Simulation summary

Task: estimate the DFT (r2SCAN) result for the (1 0 0) facet of elemental silicon (No. 12) (12.0 Å film, hydrogen-capped).
Answer: surface energy γ relative to the bulk crystal and gas-phase H2 0.059 J/m^2

Task: estimate the DFT (r2SCAN) result for a thin (100)-oriented layer of Zn2Rh2Mg (about 14 Å thick (on the ordered crystal's own axes), with In for the outermost Zn).
Answer: WF 4.14 eV

Q: What does DFT (PBEsol) give for the (1 0 0) facet of AlRh2Ta (No. 139) (6.1 Å film)?
A: The WF is 4.66 eV.

Task: estimate the r²SCAN+SOC result for a neutral vacancy on the Mg sublattice (VMg) in Al2Ga2Mg (No. 139) (45-atom cell).
Answer: mean density of states in a window of roughly ±0.4 eV centred on EF 0.265 states/eV per atom

Task: estimate the RPA@r²SCAN result for NbTiSi (No. 46).
Answer: formation energy referenced to the I4/mcm phases of Ti2Si and Nb2Si -19.14 meV per atom

Task: estimate the DFT (r2SCAN) result for the (1 0 0) facet of silver antimony disulfide (No. 62) (6.2 Å film).
Answer: CBM depth below vacuum 5.12 eV

Task: estimate the hybrid DFT (HSE06) result for the (101) surface of Ta4IrCo (P4/mcc) (5.9 Å film) (remark: doubtful: it includes the strain energy of another functional's geometry).
Answer: surface energy σ 2.94 J/m^2

Q: What does PBEsol+DMFT give for NaLiNiO2 (P3m1)?
A: The calculated energy gap is 3.29 eV.